| compound | space group | case | functional | result |
|---|---|---|---|---|
| SO3 | P2_1/c | hydrogen replacing oxygen (site 1 of 3), substituted fraction x = 1/24 | r²SCAN+D3(BJ) | net spin moment of the cell 1 μB; largest spin moment on one atom 0.190 μB |
| VInO3 | R3c | - | HSE | calculated band gap 2.08 eV |
| Zr4AsN2S | P-6m2 | - | PET-OMat-S (machine-learned potential) | elastic constant C44 125.9 GPa; Poisson's ratio (Hill average) 0.252; longitudinal speed of sound in a polycrystal 6.656 km/s; transverse speed of sound in a polycrystal 3.835 km/s; elastic Debye temperature 508.3 K |
| Ca6TiO8 | Fm-3m | neutral calcium vacancy, 30-atom supercell | revPBE0 | calculated widest gap near the Fermi level 3.468 eV; calculated gap between filled and empty levels 1.205 eV; net spin moment of the cell 2 μB; largest spin moment on one atom 0.445 μB |
| Ca2Pd2Ga | C2/c | - | HSE | density of states within about 0.2 eV of the Fermi level 0.251 states/eV per atom |
| SnGe11 | Pmm2 | neutral lithium interstitial, 24-atom supercell | optB88-vdW | density of states within about 0.4 eV of the Fermi level 0.201 states/eV per atom |
| LaIr2GeSi | I4mm | (100) facet, film thickness 16.5 Å | HSE | work function 4.23 eV |
| B2 ScZn | Pm-3m | (110) surface, 7.0 Å film | HSE | work function 4.02 eV |